* surface reaction MoO2I2(ads) + Si(CH3)3(ads) → MoO2I(ads) + SiI(CH3)3(ads) on Mo(110): harmonic transition-state theory on optB88-vdW//rev-vdW-DF2 (remark: the same calculation in rev-vdW-DF2 missed its lab check on barriers; a bond is so stretched that an adsorbate may be little more than its pieces) log10(k_rev/s⁻¹) at 300 °C, per site at unit coverages 5.3